Task: estimate the HSE06 hybrid DFT result for NbTiV2O8 (Imm2).
Answer: maximum local spin moment 1.306 μ_B

Q: What does DFT (PBEsol) give for NaAgClBr (R3m) (+1.5% (0001) biaxial strain, out-of-plane dimension fixed)?
A: The energy relative to the unstrained structure is 2.022 meV atom⁻¹ and the average in-plane normal stress (+ tensile, − compressive) is 1.090 GPa.

Task: estimate the DFT-LDA result for Hf2CoPt3Si4 (P-4m2).
Answer: magnetic moment per atom 0.02 μ_B/atom

Task: estimate the DFT (PBE) result for antifluorite Li2Te (Fm-3m).
Answer: calculated Eg 2.46 eV